Computed values

bare W(110), inhibitor layer of FC6H4NH2 (bound by FC6H4NH2 → C6H5NF* + ½ H2), 1.48 nm² cell, 0.7 molecules per nm² by r2SCAN+rVV10 → ⟨d(N–W)⟩ for bonds to the surface 2.22 Å, ⟨d(C–W)⟩ for bonds to the surface 2.37 Å, average total Bader charge of the largest chemisorbed fragment of a molecule -1.73 e, supercell dipole moment change from the uninhibited surface, positive when the positive end points to the vacuum 0.42 e Å